Calculated properties

Sn2PbCd2S5 [C2/m] was studied in LDA (VWN) (remark: doubtful: it includes the strain energy of another functional's geometry), where its energy of mixing from Pb3Cd2S5 and Sn3Cd2S5 in the C2/m structure equals 1.057 meV/atom. Within DFT-HSE06, a Li_i^0 center in Cs2PaF7 [C2/c, #15] (40-atom supercell) is found to have a calculated widest gap near the Fermi level of 5.756 eV, a calculated gap between filled and empty levels of 0.226 eV, a net spin moment of the cell of 1 μB and a largest spin moment on one atom of 0.630 μB. Within SCAN+rVV10, Ge substituting for Sb (site 2 of 4) in Ga5Al2P3Sb4 [Cm] (1 in 12) is found to have a calculated gap between filled and empty levels of 0.000 eV. Within r²SCAN+D4, a V_Zn^0 center (8-fold site) in La2Au3Zn6 [P31m, #157] (33-atom supercell) is found to have a density of states within about 0.4 eV of the Fermi level of 0.558 states/eV per atom. Within optB86b-vdW, YGe [Pnma, #62] is found to have a density of states within about 0.2 eV of the Fermi level of 0.472 states/eV per atom. The (11-20) facet of Lu2O2Se (lutetium oxyselenide) [P-3m1, #164] (film 7.4 angstroms in thickness) was studied in DFT-HSE06, where its surface energy equals 1.1 J/m2. Within DFT-PBEsol, the (101) surface of RhPtCu4 [P4/mmm] (10.5 Å film) is found to have a density of states within about 0.2 eV of the Fermi level of 0.786 states/eV per atom. Within HSE12s, Ni15AgB8 [Imm2] is found to have a density of states within about 0.4 eV of the Fermi level of 0.358 states/eV per atom. Within optB86b-vdW, an As_Te center (next to 4 Cd) in Mg3Cd3Se4Te2 [P3m1, #156] (1 in every 8 substituted) (remark: doubtful: the moment doesn't fit the electron count, so bands are partly filled on this k-mesh) is found to have a net spin moment of the cell of 0.556 μB and a largest spin moment on one atom of 0.112 μB. La2NiGaO6 [C2/m, #12] was studied in DFT-PBEsol, where its lattice constant a equals 9.407 Å, its lattice constant b equals 5.378 Å and its lattice constant c equals 5.475 Å. A Cu_Ga center in Ba2GaAl [R3m, #160] (1 in every 7 substituted) was studied in DFT-HSE06, where its substitution energy equals 1.2 eV. Within rev-vdW-DF2, a P_Te center (site 3 of 3) in Hf4S4SeTe3 [P1, #1] (1 in every 6 substituted) (remark: doubtful: it relaxed to a cell whose proportions differ from the given one's by over 8%) is found to have a substitution energy of 0.8 eV. Al3In3Ga2P2As6 [Cm, #8] was studied in DFT-r2SCAN, where its hole mass (harmonic mean over directions) equals 0.212 m_e and its energy of mixing from In3GaPAs3 and Al3GaPAs3 in the P3m1 structure equals 2.011 meV/atom. A Fe_Nb center in NbTe4 (niobium tetratelluride) [C2/c, #15] (1 in every 6 substituted) was studied in DFT-PBEsol, where its substitution energy equals 2.6 eV. Sc2CuGa3 [P3m1] was studied in DFT-r2SCAN, where its density of states within about 0.2 eV of the Fermi level equals 0.196 states/eV per atom. Within DFT-PBEsol, the (100) surface of SrTaIr [P4/nmm] (11.3 Å film) is found to have a work function of 3.3 eV. A Cu_i^0 center in CuAsSe [Pnma, #62] (24-atom supercell) was studied in r²SCAN+SOC, where its density of states within about 0.4 eV of the Fermi level equals 0.148 states/eV per atom. Within DFT-r2SCAN, a Li_i^0 center in GaAl6BN8 [F-43m, #216] (32-atom supercell) (remark: doubtful) is found to have a net spin moment of the cell of 0.108 μB and a largest spin moment on one atom of 0.048 μB. Within DFT (LDA), the (101) facet of V2MoRu3 [P4/mmm, #123] (film 11.1 angstroms in thickness) is found to have a work function of 3.8 eV. Mg6PtGa2 [P-62m] was studied in PET-OMat-S (machine-learned potential), where its bulk modulus equals 54 GPa. La4AlInO [I4mm, #107] was studied in DFT-HSE06, where its calculated band gap equals 0.0 eV. Within DFT-HSE06, rhombohedral perovskite lanthanum gallate is found to have a calculated widest gap near the Fermi level of 5.505 eV and a calculated gap between filled and empty levels of 5.505 eV. When LaGaO3 (orthorhombic perovskite, Pnma) is measured, the band gap is 4.4 eV. Within r²SCAN+D3(BJ), Al substituting for Sn in Mg3CdSn2O8 [C2/m] (1 in 4) (remark: doubtful: it includes the strain energy of another functional's geometry) is found to have a substitution energy of -1.6 eV. Within DFT-PBEsol, a Pd_Pt^0 center in Co3PtPd [R3m, #160] (35-atom supercell) is found to have a density of states within about 0.4 eV of the Fermi level of 1.067 states/eV per atom, a spin polarisation near the Fermi level of -63.02 %, a net spin moment of the cell of 41.45 μB and a largest spin moment on one atom of 1.917 μB.